Simulation summary

Within transition-state theory on rev-vdW-DF2//r2SCAN+rVV10 (no better than guessing on published processes), the initial uptake of dichlorobis(cyclopentadienyl)hafnium after the inhibitor (dimethylamino)trimethylsilane (100 Pa; a layer with a one-molecule gap in each cell wherever it stays) on pair of bare W(110) and, as its reference, amorphous SiO2 with 4.1 OH/nm² (precursor pressure at the surface 10 Pa) (remark: this method missed its lab check on sticking probabilities; first steps on ideal surfaces, not a film's selectivity; one patch of a glass that a learned potential made; the limits are for a further step that takes 1 s or no time; the reference surface relaxed to a lower form; the slab has a lower form; this approach missed its lab check on selectivity; uptake on SiO2 may be too high; uptake on W(110) may be too high) is found to have a lower limit of log10 of the uptake-rate ratio W(110)/SiO2 at 250 °C of 12.5 and an orders of magnitude by which uptake on W(110) is faster than on SiO2 at 250 °C, upper limit of 13.5.